We ran r2SCAN+rVV10 on Bi11In20OsSe48 [P1] and found that its density is 6.31 g/cm³, its energy above competing phases is 112 meV/atom, its cohesive energy is 3.21 eV/atom and its states at Fermi level is 0.00 per eV per atom.
We ran DFT (r2SCAN) on Zr₄CoN₂ [#63] and found that its density is 7.14 g/cm³, its energy above competing phases is 1 meV/atom, its cohesive energy is 6.54 eV/atom and its states at Fermi level is 0.42 per eV per atom.
We ran r2SCAN+U on Na₃₂Mn₇TiO₃₂ [#1] and found that its density is 2.90 g/cm³ and its energy above competing phases is 24 meV/atom.
When Y₂NiZn [#11] is calculated with DFT (r2SCAN), the density is 5.81 g/cm³, the energy above competing phases is 28 meV/atom, the cohesive energy is 3.94 eV/atom and the states at Fermi level is 0.84 per eV per atom.
When Sc₅Te₄ [#87] is calculated with DFT (r2SCAN), the density is 4.98 g/cm³, the energy above competing phases is 53 meV/atom, the cohesive energy is 4.40 eV/atom and the states at Fermi level is 0.74 per eV per atom.
We ran DFT (r2SCAN) on AgSbSO₂F₆ [#14] and found that its density is 4.03 g/cm³, its energy above competing phases is 1 meV/atom and its cohesive energy is 3.67 eV/atom.
When Ca₃Ti₂O₇ [#139] is calculated with DFT (r2SCAN), the density is 3.79 g/cm³, the energy above competing phases is 47 meV/atom and the cohesive energy is 6.32 eV/atom. Experimentally, Ca3Ti2O7 (Cmc21) has a density of 3.75 g/cm³ (annealed at 1200 C).
We ran DFT (r2SCAN) on DyAlO₃ (dysprosium aluminate) [#62] and found that its density is 7.78 g/cm³ and its energy above competing phases is -10 meV/atom. Measurements on it find a density of 7.702 g/cm³ (perovskite, from unit-cell volume).
We ran DFT (r2SCAN) on Ti₃NiZn₂ [#99] and found that its density is 6.29 g/cm³, its energy above competing phases is 44 meV/atom, its cohesive energy is 3.87 eV/atom and its states at Fermi level is 0.53 per eV per atom.
When Ni8TiSn7(BO3)16 [R-3] is calculated with r2SCAN+U, the density is 5.05 g/cm³ and the energy above competing phases is 1 meV/atom.
When KAs [#19] is calculated with DFT (r2SCAN), the density is 3.02 g/cm³, the energy above competing phases is -24 meV/atom and the cohesive energy is 2.45 eV/atom.
We ran DFT (r2SCAN) on Nb₃Te [#129] and found that its density is 7.95 g/cm³, its energy above competing phases is 15 meV/atom, its cohesive energy is 5.64 eV/atom and its states at Fermi level is 0.75 per eV per atom.
When BiMg₂O₂(AsO₄) [#63] is calculated with DFT (r2SCAN), the density is 5.45 g/cm³, the energy above competing phases is 13 meV/atom and the cohesive energy is 4.62 eV/atom.
When Y₄AsTe₃ [#65] is calculated with r2SCAN+rVV10, the density is 6.05 g/cm³, the energy above competing phases is 18 meV/atom, the cohesive energy is 5.16 eV/atom and the states at Fermi level is 0.42 per eV per atom.
We ran r2SCAN+U+rVV10 on InVTe₂O₈ [#14] and found that its density is 5.48 g/cm³ and its energy above competing phases is 4 meV/atom. Experimentally, it has a density of 5.391 g/cm³ (X-ray density).
We ran DFT (PBEsol) on Heusler Ni₂NbGa and found that its density is 9.01 g/cm³, its energy above competing phases is 40 meV/atom and its states at Fermi level is 0.55 per eV per atom.